First-principles data

Q: What does r2SCAN give for $\mathrm{B_{i}}$ in V$_5$SiC$_2$ (#140)?
A: The difference in total cell magnetic moment (with minus without one interstitial B atom) is 0.00 Bohr magnetons.

Task: estimate the r2SCAN result for $\mathrm{B_{i}}$ in zirconium niobium carbide (Zr$_3$NbC$_4$) (#166).
Answer: difference in total cell magnetic moment (with minus without one interstitial B atom) 0.00 Bohr magnetons

Q: What does r2SCAN give for interstitial B in ScHf3N4 (Pm-3m)?
A: The difference in total cell magnetic moment (with minus without one interstitial B atom) is 0.00 Bohr magnetons.